Calculations on CaPdAs2 in #63 with DFT (r2SCAN) yield a C11 of 165 GPa, a C12 of 42.1 GPa, a C13 of 73.8 GPa, a C22 of 59.6 GPa, a C23 of 37.1 GPa and a C33 of 106 GPa.

With DFT (r2SCAN), we obtain for In(SeO3)F in #2 a C11 of 155 GPa, a C12 of -0.8 GPa, a C13 of 12.9 GPa, a C22 of 99.6 GPa, a C23 of 22.4 GPa and a C33 of 127 GPa.

With DFT (r2SCAN), we obtain for CsV3O8 in #11 a C46 of -0.5 GPa.

With DFT (r2SCAN), we obtain for MnCoPtAl in #216 a C11 of 254 GPa, a C12 of 153 GPa and a C44 of 129 GPa.